DFT results

Calculations on Mo(110) on a SrBi₂Ta₂O₉(100) substrate with r2SCAN+rVV10 yield a shortest distance across the interface of 2.01 Å and an interfacial dipole of -1.14 eV.
With r2SCAN+rVV10, we obtain for Ti₂O(01-11) on a RuAs₂(010) substrate a shortest distance across the interface of 2.52 Å and an interfacial dipole of -1.33 eV.